Simulation summary

Compound; Symmetry; Method; States at the Fermi level per eV per atom of its element (La 5d); States at the Fermi level per eV per atom of its element (La 4f); States at the Fermi level per eV per atom of its element (Ac 6d); States at the Fermi level per eV per atom of its element (Ac 5f); States at the Fermi level per eV per atom of its element (N 2p)
LaAc3N4; Cmmm, No. 65; DFT-r2SCAN; 0.017; 0.001; 0.015; 0.001; 0.041